Calculated properties

r2SCAN+rVV10 predicts that B3-type AlN with cation-site occupancies of 4.17% Ca and 4.17% Ge (zero stress, one Al₄₄Ca₂Ge₂N₄₈ special quasirandom structure (SQS)) (remark: not checked against measurements) has an energy relative to the wurtzite phase of 62.3 meV per formula unit.

HSE06 on r2SCAN+rVV10 geometries predicts that cubic rocksalt (B1) ZnO with lithium and yttrium substituting 4.17% and 4.17% of the cations, respectively (zero stress, one Zn₄₄Li₂Y₂O₄₈ special quasirandom structure (SQS)) (remark: the same calculation in r2SCAN+rVV10 missed its lab check) has an energy relative to the wurtzite phase of 216.8 meV per formula unit.